First-principles data

vitreous MgSiO3, reaction Si-O + H2O → Si-OH + H-O of one molecule with one Si-O bond, at one 1.61 Å bond picked as typical, with the attacked Si bonded to 4 O, and the leaving O to 1 Si and 3 Mg at angles of 82°, 99° and 113° to the bond, at the transition state by r²SCAN+rVV10 (remark: a learned potential made the glass; other bonds change too; the attacked bond doesn't fully break) -> Bader charge on the attacked Si atom 3.22 e, Bader charge of the leaving oxygen -1.54 e, net atomic charge of the molecule's O from Bader analysis -1.33 e, Bader charge of the transferred hydrogen 0.64 e
bare W(110) vs. a-SiO2 (4.1 OH/nm²), initial uptake of methoxo(methyl)bis(methylcyclopentadienyl)hafnium after the inhibitor butanal (100 Pa; a full layer wherever it stays), precursor supplied at 10 Pa by transition-state theory on rev-vdW-DF2//r²SCAN+rVV10 (no better than guessing on published processes) (remark: this method missed its lab check on sticking probabilities; first steps on ideal surfaces, not a film's selectivity; one patch of a glass that a learned potential made; the reference surface relaxed to a lower form; the slab has a lower form; this approach missed its lab check on selectivity; uptake on W(110) may be too high) -> base-10 logarithm of the uptake rate on W(110) relative to SiO2 at 150 °C -22.3, base-10 logarithm of the uptake rate on W(110) relative to SiO2 at 250 °C -18.8, base-10 logarithm of the uptake rate on W(110) relative to SiO2 at 350 °C -15.9